Simulation summary

Task: estimate the DFT (PBEsol) result for cubic Hf3N4 (I-43d) (-3% uniaxial strain along [110]).
Answer: min. optical phonon freq. at Γ (imag. as negative) 101.7 1/cm

Task: estimate the r2SCAN meta-GGA result for Ga4Al3PAs6 (R3m) (-1.5% uniaxial strain along [0001]).
Answer: min. optical phonon freq. at Γ (imag. as negative) 39.04 1/cm